{"compound": "Zn7S4Se3", "space_group": "R3m", "system": "R3m order with 43% unlike pairs", "method": "PET-OMat-S+D3(BJ) (machine-learned potential)", "total energy with respect to the R3m configuration with 29% unlike-atom pairs [meV per atom]": 0.171}
{"compound": "Sc2InAl2N5", "space_group": "R-3m", "method": "GGA-PBEsol", "a [Å]": 3.089, "cell length c [Å]": 37.55, "crystallographic density D_x [g/cm3]": 5.277, "average nearest-neighbor distance [Å]": 2.157, "minimum first-shell distance around Sc [Å]": 2.188, "first-shell Sc bond distance (max.) [Å]": 2.213}